Formula, Space group, Case, Theory, Remark, Result
bare monoclinic HfO2(001), -, "F atom (in F5W; bonded to W, and to Hf of the surface; F-W 2.12 Å, F-surface Hf 2.10 Å) of reacted WF6 (split into F5OW (with O from the slab, on Hf) and F (on Hf)), coverage 0.95 per nm²", r2SCAN+rVV10, "the surface is metastable, as it has a lower form; other products may be lower", z − z(top heavy atom of the adsorbate-free surface) 0.7 Å
CaIr2Ge2, I4/mmm, r2SCAN structure, r2SCAN + Boltzmann transport with a constant mean free path, not checked against measurements, "orbital MR (B ⊥ I, Bλ = 100 T nm, three-axis average) 0.45 %; orbital MR (B ⊥ I, Bλ = 1000 T nm, three-axis average) 16 %; ordinary (orbital) longitudinal magnetoresistance averaged over three axes at a field–mean-free-path product of 100 T nm 0.17 %; ordinary (orbital) longitudinal magnetoresistance averaged over three axes at a field–mean-free-path product of 1000 T nm 7.5 %"
tellurantimony (diantimony tritelluride), -, interstitial N, r2SCAN+rVV10 with HSE06 band edges, a lower state may be missing; a further charge may be stable; a charge may not be stable; this method missed its lab check, most positive stable charge -1 e; q_min (lowest stable charge state) -3 e
"initially bare Si0.5Ge0.5(100), with buckled dimers (p(2×2)), after adsorbing 8.2 Br per nm²", -, surface unit cell of 1.23 nm², HSE06//r2SCAN+rVV10, "a rebuilt layer, which a real surface needn't reach; one random arrangement of the alloy; r2SCAN+rVV10 missed its lab check on level shifts", "vacuum-level shift ΔE_vac from the unmodified surface, with the slab-interior potential as reference 0.85 eV"
near-interface oxygen vacancy in a-HfO2/a-Al2O3, -, "1.9 Å into the amorphous Al2O3 from interface 1, total charge 0, reaction: the O vacancy + H2 → 2 H on its cations", DFT (r2SCAN), one path at one site in one model; only H's modes are counted; not checked against measurements, "zero-point vibrational energy (ZPVE) correction to the forward barrier height, with H -0.073 eV; zero-point energy of the transition state minus that of the reactant state, with deuterium -0.051 eV; zero-point correction to the reverse barrier with hydrogen -0.097 eV; ΔZPE of the reverse barrier with deuterium -0.069 eV; zero-point vibrational energy (ZPVE) correction to the energy of reaction, with H 0.025 eV; difference in zero-point energy between products and reactants, with deuterium 0.018 eV"
electron-capture-induced dissociation of vapor-phase Ga(SH) into SH and Ga⁻, -, -, B2GP-PLYP-D3(BJ)//ωB97X-D3(BJ), not checked against measurements; an atom's spin-orbit lowering may be too small, thermochemical threshold at 0 K 3.39 eV
cubic diindium trioxide, -, "In-site Hf, In(C2) site, q = +1, without phonon-carrier scattering, n_def = 1e20 cm⁻³", PBEsol (partly with r2SCAN force constants) + T-matrix and Boltzmann transport, the same calculation in r2SCAN missed its lab check on dopants that give free carriers; the defect's scattering is probably a little low, ⟨τph-def⁻¹⟩ at 0.5 THz (IFC perturbation only) 0.0025 ns⁻¹; ⟨τph-def⁻¹⟩ at 1 THz (IFC perturbation only) 0.050 ns⁻¹; ⟨τph-def⁻¹⟩ at 1.5 THz (IFC perturbation only) 0.32 ns⁻¹; ⟨τph-def⁻¹⟩ at 2 THz (IFC perturbation only) 1.4 ns⁻¹; ⟨τph-def⁻¹⟩ at 3 THz (IFC perturbation only) 10 ns⁻¹; ⟨τph-def⁻¹⟩ at 4 THz (IFC perturbation only) 14 ns⁻¹
bare (0001)-oriented ruthenium surface, -, "C atom (bonded to F and 2 C, and to Ru of the surface; C-F 1.41 Å, C-C 1.44 to 1.47 Å, C-surface Ru 2.14 Å) of intact adsorbed hexafluorobutadiene, adsorbed at an areal density of 0.99/nm²", RPBE ΔSCF on r2SCAN+rVV10 geometries, not checked against measurements, "core-level C 1s binding-energy shift (relative to C bonded to 2 C and F in gaseous C4F6, after adding the adsorbate-free surface's work function) -2.90 eV"